[r2SCAN meta-GGA] Al₂Sr₂O₅ [Ima2, orthorhombic]: magnetization M = 0.00 μB/atom
[r2SCAN meta-GGA] Eu₂CN₂Cl₂ [C2/m, monoclinic]: magnetization M = 2.00 μB/atom
[r2SCAN meta-GGA] CeIrCd2 [Cmcm]: magnetization M = 0.00 μB/atom
[r2SCAN+rVV10] Cs2SnGeBr6 [Cm]: magnetization M = 0.00 μB/atom
[GGA-PBE] VHgAgO₄ [C2, monoclinic]: magnetization M = 0.00 μB/atom
[GGA-PBE] U₃N₂Se₂ [R3̄m, rhombohedral]: magnetization M = 0.08 μB/atom
[r2SCAN meta-GGA] Li₂Si₃C₃ [P3m1, trigonal]: magnetization M = 0.00 μB/atom
[r2SCAN meta-GGA] ZrP2O7 [Pnnm]: magnetization M = 0.00 μB/atom
[r2SCAN+rVV10] ordered Hg₀.₅Cd₀.₅Se [P2₁2₁2₁, orthorhombic]: magnetization M = 0.00 μB/atom
[r2SCAN meta-GGA] Zr3As2 [Pnma]: magnetization M = 0.00 μB/atom
[r2SCAN meta-GGA] CuTiSi₂ [P4/nmm, tetragonal]: magnetization M = 0.00 μB/atom
[GGA-PBE] Li₇Ge₂ [Cmmm, orthorhombic]: magnetization M = 0.00 μB/atom
[r2SCAN meta-GGA] Mn₂LiF₆ [P2₁/c, monoclinic]: magnetization M = 1.00 μB/atom
[r2SCAN meta-GGA] NiZrGe [P6₃mc, hexagonal]: magnetization M = 0.00 μB/atom
[r2SCAN meta-GGA] Bi₃Ag₂Li₇ [Imm2, orthorhombic]: magnetization M = 0.00 μB/atom
[r2SCAN meta-GGA] Cr₂ScSi₆ [C222, orthorhombic]: magnetization M = 0.00 μB/atom